r²SCAN run on BaRhB (P4/nmm) finished: cell volume per atom = 25.1 Å^3/atom
GGA-PBEsol run on HfAl3 (Fmmm) finished: cell volume per atom = 16.9 Å^3/atom